First-principles data

4H-SiC(0001), with one OH on each top Si atom, ordered monolayer of the aminosilane C14H16F17NSi (O-H* + R-SiMe2(NMe2) → O-SiMe2R* + HNMe2, R = 1H,1H,2H,2H-perfluorodecyl), 3.05 molecules per nm², 1 per cell | BEEF-vdW on rev-vdW-DF2 geometries (remark: not checked against measurements; on the hexagonally stacked one of this polytype's two terraces; the reference surface relaxed to a lower form) | SAM formation energy per molecule vs the unfunctionalized surface and gas-phase precursor (negative if exothermic) -0.66 eV
monolayer SnSSe on monolayer HfSe2, S-Sn-Se from the bottom, in AbC AbC stacking, stacking written from the bottom layer up, anion sites capitalized, lattice mismatch fully accommodated by strain | rev-vdW-DF2 (remark: not checked against measurements; sensitive to the choice of valence shells) | vertical distance between the nearest atomic planes of adjacent layers 2.917 Å